First-principles data

[B1WC] TaPb₂ScO₆ (No. 14): theoretical band-gap energy = 3.60 eV